DFT results

MnCo (Pm-3m), +1.2% biaxial strain in the (110) plane; DFT (PBEsol); lowest zone-center optical phonon frequency (negative if imaginary): 258.2 cm^-1